formula & symmetry & case & method & principal ¹⁷O hyperfine value (smallest in size) [MHz] & principal ¹⁷O hyperfine value (middle in size) [MHz] & principal ¹⁷O hyperfine value (largest in size) [MHz] & core-polarization part of the isotropic ¹⁷O hyperfine coupling [MHz] \\
\hline
corundum (aluminium oxide) & - & zirconium–zinc complex (Zr$_{Al}$–Zn$_{Al}$), charge -1, spin 1/2, about C1 symmetry, nucleus: O with 3 Al at 1.81 to 1.94 Å and 1 Zr at 2.10 Å, 2.1 Å from the atom with the most spin & HSE06 & 6.23 & 6.67 & -10.3 & 2.76 \\
monoclinic HfO2 & P21/c & Nb on Hf's site next to a vacancy of O, charge -1, spin 1, on the O site with 4 Hf at a mean 2.20 Å, about C1 symmetry, nucleus: O with 3 Hf at 2.04 to 2.13 Å, 3.52 Å from the atom with the most spin & HSE06 & -1.86 & -1.97 & -6.21 & 1.05 \\